Simulation summary

HSE06 run on Ba2O3Zn (C2/c) finished: calculated widest DOS gap near the Fermi level EF = 4.441 eV, calculated energy gap between occupied and unoccupied states = 4.441 eV
LAK run on S2Th (Fm-3m), neutral thorium self-interstitial, 48-atom supercell finished: calculated widest DOS gap near the Fermi level EF = 1.845 eV, calculated energy gap between occupied and unoccupied states = 0.983 eV